Computed values

compound; space group; method; result; observed
LaCuO2(10-1) surface; P21/m; r2SCAN+U+rVV10; ionization energy 4.1 eV; -
marcasite iron ditelluride; -; r2SCAN meta-GGA; formation energy -0.1 eV per atom; formation enthalpy -17.3 kcal/mol (ε, 298 K)